1. Al3P2As [#44], (100) surface, film thickness 5.8 Å: HSE06@PBE calculated energy gap 0.99 eV
2. L11 PtPd, (11-20) surface, film thickness 7.0 Å: DFT (PBE) calculated energy gap 0.00 eV
3. ZrTi3O8 [#1]: GFN1-xTB (tight binding) (remark: doubtful: it relaxed to a cell whose proportions differ from the given one's by over 8%) calculated energy gap 2.18 eV
4. GeSiO4 [#4]: HSE06@PBE calculated energy gap 6.20 eV
5. Al4GeO8 [#12], (001) surface, film thickness 22.8 Å: HSE06@PBE calculated energy gap 3.69 eV
6. WMoO6 [Pm]: HSE06@PBE calculated energy gap 2.96 eV
7. LiMg2Ag [#225], (110) surface, film thickness 9.4 Å: DFT (PBEsol) calculated energy gap 0.00 eV
8. Ga3BiO7 [R3m]: HSE06 hybrid DFT calculated energy gap 1.83 eV